Calculated properties

At the HSE06 level, monoclinic rhenium beryllium aluminum silicide Re3BeAlSi4 (Cm) shows a theoretical energy band gap of 0.57 eV.